Within PBE, the (001) surface of Ag2CuAl2 [C2/m] (13.9 Å film) is found to have a mean nearest-neighbour (NN) spacing of 2.695 Å, a distance between the top and bottom atomic planes of the slab of 12.41 Å and a shortest interatomic contact of 2.646 Å.

the ordered TaAs0.5P0.5 (010) surface [No. 44] (d_slab = 6.8 Å) was studied in PBE, where its mean nearest-neighbour (NN) spacing equals 2.523 Å, its distance between the top and bottom atomic planes of the slab equals 5.669 Å and its shortest interatomic contact equals 2.482 Å.